First-principles data

(NH₄)₂C₄O₄(021) [C2/m]; r2SCAN+rVV10; surface energy γ: 0.28 J m⁻²
Hg₆SiAs₂S₂F₆ [P3m1]; DD-r2SCANH with spin-orbit coupling; calculated band gap: 3.22 eV
TiNi6Pt4ZnAl8 [I-4]; r²SCAN; formation energy from the elements: -0.76 eV atom⁻¹
Ga₁₄MnSiAs₁₆ [Cm]; r²SCAN; cell volume per atom: 22.8 Å3/atom
RhAuS₂ [R-3m]; r2SCAN+rVV10; density: 8.07 g/cc; energy above the lowest-energy combination of other phases: -44 meV/atom; crystal binding energy relative to isolated atoms: 4.43 eV atom⁻¹
B₂S₃ [R-3]; optB86b-vdW; interlayer slip barrier per unit area: 1.64 meV Å⁻²
GdSb₁₇As₆TeS₃₅ [P1]; r2SCAN+rVV10; cell volume per atom: 24.6 Å3/atom
1T-SnSe2 [P-3m1]; QSGW; QSGW direct band gap: 2.25 eV [measured: smallest direct gap 1.97 eV (CdI2 type, single crystal, 77 K, allowed direct transitions, optical absorption edge)]
Cs₂Ge₂SiO₇ [Cc]; r2SCAN+rVV10; total magnetic moment per atom: 0.00 μ_B/atom
Ge7Se12F4 [P-4]; r2SCAN+rVV10; shear modulus μ: 11 GPa; Young modulus: 27 GPa
TcSrO₃ [Pnma]; HSE06; calculated band gap: 2.69 eV
BeZnMg₃Te₅ [P1], carriers: holes; HSE06 with spin-orbit coupling where it matters, at 300 K; valence-band DOS effective mass md* from HSE06: 0.82 m₀
AgGe₂₀O₃₆ [P-1]; r²SCAN; total magnetic moment per atom: 0.00 μ_B/atom
Cu4SiP11 [P-4]; r²SCAN; bulk modulus K: 102 GPa
Zr3TaC4 [Cmmm], (201) surface; r²SCAN; surface energy γ: 1.62 J m⁻²
Ir5Al8 [Pm-3m]; r²SCAN; total magnetic moment per atom: 0.00 μ_B/atom